Computed values

formula; space group; case; method; O vacancy's donor level below the conduction-band bottom [eV]; defect's deepest level, from the nearer band edge [eV]
Ge₂O₆Si; Ibam; vacant O site; r²SCAN, against HSE06's band edges; 4.37; 1.53